rev-vdW-DF2 gives BMe3 adsorbed on Ru(0001), with a full layer of H in fcc hollows (coverage 0.99 per nm², intact) (remark: not checked against measurements) an Ead (negative values indicate attraction to the surface) of -0.36 eV.

RPBE gives HCl on the bare molybdenum (110) surface (coverage 0.89 per nm², reacted: split into Cl (on Mo) and H (on Mo), 1 Cl-H bond opened) (remark: the same calculation in r2SCAN+rVV10 missed its lab check; other products may be lower) an E_ads for reactive adsorption from the gas phase (negative if exothermic) of -2.25 eV.

DD-r2SCAN predicts that the Re(i) defect in diamond cubic Si in Fd-3m, No. 227 (net spin 0 μB at charge +1 and 1 μB at charge 0) (remark: such barriers missed their lab check, and real ones can be far lower) has a Marcus barrier for conduction-band electron capture by the +1 charge state of 1.95 eV.

scalar-relativistic r2SCAN predicts that a pair of neutral Lu and Au atoms in vacuum (lowest electronic state found, the interaction energy over the bare nuclei's repulsion) (remark: not checked against measurements) has a screening function of the repulsive pair potential at 0.45 Å of 0.0414, a screening function of the repulsive pair potential at 0.5 Å of 0.0324, a screening function of the repulsive pair potential at 0.6 Å of 0.0197, a screening function of the repulsive pair potential at 0.7 Å of 0.0125, a screening function of the repulsive pair potential at 0.8 Å of 0.00813 and a screening function of the repulsive pair potential at 0.9 Å of 0.00536.

r2SCAN+rVV10 gives one Ne atom in organosilicate glass (SiCOH) with CH3/Si = 2/3 (Si27C18O45H54 model) (at one cell's bottleneck, centred 1.88 Å from the nearest atom of the undisturbed glass, closest contact Ne to H 2.09 Å, at the transition state) (remark: the glass is a bond-switching model) a largest harmonic wavenumber of the guest species with the host immobilized of 210 1/cm and a 2nd highest harmonic normal-mode frequency of the gas species with the glass network fixed of 110 1/cm.

ωB97M(2) with measured sublimation enthalpies and rev-vdW-DF2's formation energy of the solid predicts that the reaction Co(tmeda)Cl2(g) + 8/3 SiH4(g) → CoSi2(s) + tmeda(g) + 2/3 SiHCl3(g) + 5 H2(g) (tmeda: tetramethylethylenediamine) (remark: the same calculation in ωB97M-V missed its lab check) has a reaction enthalpy ΔH at T = 298 K of -1.82 eV.

rev-vdW-DF2 gives the O2-on-Se defect in unsupported monolayer GaSe a favored charge state with the Fermi energy at the gap centre of 0.00 e.

PBE0-D3(BJ)/SMD//B3LYP-D4 gives aqueous Si–N bond cleavage in Si(OH)3-NHSiH3 (Si3N4 cluster model) by H2O with the assistance of HF (3 further explicit waters, etchant at 1 mol/L, associative path) (remark: this method missed its lab check; ωB97M-V's Si-N barriers are far below those from measured etch rates) a free energy of activation ΔG_act (25 °C, max. rise from reactants or any prior minimum, even off-path) of 55.1 kJ/mol and a common logarithm of the transition-state theory (TST) rate per bond per second in 1 molar etchant at 25 °C of 3.1.